Calculated properties

Q: What does PBE give for In4Ga4P5As3 (space group Cm) (Cm order with 58% unlike pairs)?
A: The volume is 24.6 Å³ per atom.

Task: estimate the PBEsol result for antifluorite Li2Te (at 4 GPa).
Answer: static dielectric constant 7.3

Q: What does PBE give for the scandium gallium oxide ScGaO3 (space group R32) (+2% biaxial strain in the (0001) plane, other dimensions held)?
A: The mean distance to the nearest neighbour is 2.047 Å, the shortest distance from Sc to its first shell of neighbours is 2.073 Å and the longest distance from Sc to its first shell of neighbours is 2.252 Å.

Q: What does LAK give for a 2D slab of hafnium molybdenum telluride HfMoTe4 (+1.6% biaxial strain in its plane) (remark: doubtful: the cells may differ in a second way, such as a distortion that only some of them made, so their differences needn't come from the stated change)?
A: The work function is 5.31 eV.

Q: What does r2SCAN give for Pb4Te3Se (space group R3m)?
A: The elastic constant C33 is 46.67 GPa, the elastic constant C44 is 30.74 GPa, the Poisson's ratio (Hill average) is 0.256, the longitudinal speed of sound in a polycrystal is 2.844 km/s, the transverse speed of sound in a polycrystal is 1.628 km/s and the elastic Debye temperature is 165.8 K.

Task: estimate the PBEsol result for PdPtSbP (space group P3m1).
Answer: formation energy -0.31 eV per atom

Q: What does LDA give for CsRbPb2I6 (space group P4/mmm)?
A: The hole mass (harmonic mean over directions) is 0.112 m_e.

Task: estimate the PBEsol result for the zirconium molybdenum ruthenium silicide Zr2MoRu3Si3 (space group Amm2) (+2% uniaxial strain along [100], other dimensions held).
Answer: calculated band gap 0.00 eV

Task: estimate the PBEsol result for PbCdSeTe (space group P3m1) (remark: doubtful).
Answer: mean electronic relative permittivity 9.241 and long-wavelength refractive index (mean over directions) 3.040

Task: estimate the PBE result for the Tm-Co-In compound Tm2Co7In16 (space group Cmmm).
Answer: formation energy -0.04 eV per atom

Q: What does PBE give for the barium niobium tin oxide Ba2NbSnO6 (space group P4/mmm) (+1.6% biaxial strain in the (110) plane, other dimensions held)?
A: The mean distance to the nearest neighbour is 2.241 Å, the shortest distance from Ba to its first shell of neighbours is 2.971 Å and the longest distance from Ba to its first shell of neighbours is 3.020 Å.

Q: What does r2SCAN give for the magnesium telluride MgTe (space group F-43m)?
A: The bulk modulus is 38 GPa.